First-principles data

r2SCAN gives an O atom (bonded to 2 In and 1 Zn; 3.05 Å from the defect) at interstitial H (charge +1; as a hydroxyl; nearest metals Zn at 2.4 Å, In at 2.5 Å, Zn at 2.7 Å, In at 2.7 Å and Ga at 3.0 Å) in amorphous In-Ga-Zn oxide (In:Ga:Zn = 2:1:3) (remark: such values missed their lab check; a learned potential made the glass; includes a lasting rearrangement of the glass) an oxygen-17 quadrupolar coupling C_Q of 5.41 MHz and a quadrupole asymmetry parameter η of 0.21.

PBEsol predicts that tetragonal (P42/nmc) Hf0.5Zr0.5O2:Lu with Lu at a cation-site fraction of 6.25% and compensating V_O at an O-site fraction of 1.56% (coherent with the (001) plane of the polar phase at -2% biaxial strain, in its own most stable orientation, one SQS supercell (Hf15Zr15Lu2O63)) (remark: the same calculation in r2SCAN+rVV10 missed its lab check) has an energy relative to the polar orthorhombic Pca2_1 film of 13.0 meV per formula unit.

r2SCAN predicts that NiSi2 [Fm-3m] (fluorite-type structure, in shear on (001) along [110], other stresses relaxed) (remark: not checked against measurements; in r2SCAN an instability sets in before the peak; the crystal gives way abruptly) has an engineering shear strain at peak shear stress of 39.4 %.

rev-vdW-DF2 gives CH3CH2OH* dissociation to CH3CHOH* + H* on O/Ru(0001) with 9.8 O atoms/nm² (A = 1.02 nm²) (remark: this method missed its lab check on clean surfaces' barriers; the barrier may be too high, as the path starts above the reactants' lowest state) an Ea from the adsorbed reactant of 1.20 eV, a transition-state energy relative to the separately adsorbed products of 0.42 eV and a transition-state destabilization relative to the clean surface, both energies referenced to the gas (positive = less stable) of 0.23 eV.